When rhombohedral MgCdSSe in #160 is calculated with DFT-LDA, the heat of formation is -1.00 eV per atom.
When rhombohedral Pb4HgSTe4 in #160 is calculated with hybrid DFT (HSE06), the calculated lowest direct bandgap is 0.949 eV and the hole effective mass (harmonic mean over directions) is 0.344 mₑ.
We ran DFT-LDA on K2CdGeS4 in I-4 and found that its lowest ω_opt(Γ) (< 0 if imaginary) is 57.78 cm⁻¹.
We ran SG4 on tetragonal Ir2CuZn5 in #139 (remark: doubtful: the average over energy may be far from the value at the Fermi level itself, and can even change the other way) and found that its density of electronic states g(E) within roughly 0.2 eV on either side of the Fermi level is 0.379 states/eV per atom.
We ran DFT (PBEsol) on orthorhombic ordered Hf0.25Zr0.75O2 in #21 (cell parameters taken from HfTi3O8) and found that its calculated band gap is 4.03 eV.
When rhombohedral LaAgGa2 in #166 is calculated with PET-OMAD-S (machine-learned potential), the C44 is 35.67 GPa, the νH is 0.320, the polycrystalline longitudinal elastic wave velocity vl is 3.704 km/s, the vt (polycrystal) is 1.905 km/s and the Debye temperature derived from elastic moduli is 228.5 K.
When rhombohedral ordered Ge0.25Si0.75 in #160 is calculated with r²SCAN50, the calculated band gap is 2.95 eV.
When tetragonal ordered AuBr0.5I0.5 in #113 (under uniaxial strain of +0.5% in the [110] direction) is calculated with GW (G₀W₀@HSE06), the calculated lowest direct bandgap is 2.830 eV.
When trigonal Ga6Se5S in #156 (uniaxially strained by +2.4% along [1-100], zero transverse strain) is calculated with PET-OMAD-S+D3(BJ) (machine-learned potential), the elastic strain energy is 3.967 meV/atom and the axial stress under uniaxial loading (tensile positive) is 2.286 GPa.
When orthorhombic GePtS2Se2 in #44 is calculated with PET-OMat-S (machine-learned potential) (remark: without LO-TO splitting), the highest Γ-point phonon frequency is 324 cm⁻¹.
When orthorhombic TiSn2 in #70 is calculated with PET-OMAD-S (machine-learned potential), the mean atomic volume is 20.4 Å^3/atom.
We ran DFT (PBEsol) on cubic IrPdCuGa in #216 (at 2.5 GPa) and found that its mean atomic volume is 13.2 Å^3/atom.
We ran optB88-vdW on tetragonal LaLuV2O8 in #119 (remark: doubtful: it includes the strain energy of another functional's geometry) and found that its heat of formation is -3.33 eV per atom.
We ran DFT (PBEsol) on rhombohedral CuCd2Zn3O6 in #146 and found that its density of electronic states g(E) within roughly 0.4 eV on either side of the Fermi level is 0.320 states/eV per atom, its DOS spin polarization near EF is -65.51 % and its largest local magnetic moment (spin contribution) is 0.558 Bohr magnetons.
We ran DFT (r2SCAN) on monoclinic PbZn4S3Se2 in #12 and found that its hole effective mass (harmonic mean over directions) is 0.341 mₑ.
When Rb2AuCuS2 in C2/m is calculated with DFT (r2SCAN), the average electron effective mass is 0.38 mₑ.
When monoclinic Mo3SSe4Te in #8 (biaxially strained by -3.6% in the (100) plane) is calculated with DFT-LDA, the calculated lowest direct bandgap is 1.145 eV.
We ran r²SCAN+D3(BJ) on WSeTe in Pm and found that its calculated band gap is 1.14 eV.
We ran DFT (PBEsol) on Ba2MgCdZn2Se6 in C2/m (-0.8% biaxial strain in the (010) plane) and found that its mean atomic volume is 24.7 Å^3/atom.
When cubic Ce3GaN in #221 is calculated with AM05, the C44 is 39.64 GPa, the largest local magnetic moment (spin contribution) is 0.499 Bohr magnetons, the νH is 0.244, the polycrystalline longitudinal elastic wave velocity vl is 4.376 km/s, the vt (polycrystal) is 2.546 km/s and the Debye temperature derived from elastic moduli is 302.1 K.
When trigonal In3Ga3As4Bi2 in #156 is calculated with DFT (PBEsol), the lowest ω_opt(Γ) (< 0 if imaginary) is 18.37 cm⁻¹.
We ran PET-OMat-S (machine-learned potential) on monoclinic NiPtAg2O4 in #10 (under uniaxial strain of -1.5% in the [010] direction) (remark: without LO-TO splitting) and found that its highest Γ-point phonon frequency is 610 cm⁻¹.
When orthorhombic MgZn3S2Se2 in #38 is calculated with DFT (PBEsol), the heat of formation is -0.87 eV per atom.
We ran HISS on rhombohedral Hf2TaCN in #160 (cell parameters taken from Hf2ZrCN) and found that its calculated band gap is 0.00 eV.
We ran hybrid DFT (HSE06) on monoclinic MoSTe in #12 and found that its density of electronic states g(E) within roughly 0.2 eV on either side of the Fermi level is 0.234 states/eV per atom.
We ran DFT-LDA on monoclinic InGaAlP3 in #9 and found that its calculated lowest direct bandgap is 1.674 eV.
When cubic WFeCoSi in #216 is calculated with optB88-vdW, the heat of formation is -0.07 eV per atom.
We ran PET-OMat-S (machine-learned potential) on tetragonal SrZrPd2 in #123 and found that its mean atomic volume is 22.6 Å^3/atom.
When CdGaSbS in R3m is calculated with MACE-MPA-0 (machine-learned potential), the mean atomic volume is 28.1 Å^3/atom.
When Ti2Bi5S12 in C2/m is calculated with hybrid DFT (HSE06), the calculated band gap is 0.00 eV.
We ran PET-OMat-S (machine-learned potential) on trigonal Hg6S5Se in #157 and found that its C44 is 13.82 GPa, its νH is 0.350, its polycrystalline longitudinal elastic wave velocity vl is 3.072 km/s, its vt (polycrystal) is 1.475 km/s and its Debye temperature derived from elastic moduli is 163.3 K.
We ran DFT (r2SCAN) on Zn2HgBiI3 in Pm and found that its volumetric mass density is 5.494 g cm⁻³, its mean NN distance is 2.703 Å, its unit-cell edge length a is 7.513 Å, its cell parameter along the b axis is 4.692 Å, its lattice constant c is 7.906 Å and its lattice angle β of the conventional cell is 92.69 deg.